First-principles data

crystal  space group  case  method  change in total cell magnetization due to one vacancy [Bohr magnetons]
wurtsalt ZrZnN<sub>2</sub>  P3m1  neutral V<sub>N</sub>  DFT (r2SCAN)  0.00
Th<sub>5</sub>N<sub>6</sub>F<sub>2</sub>  R-3m  neutral V<sub>N</sub>  DFT (r2SCAN)  1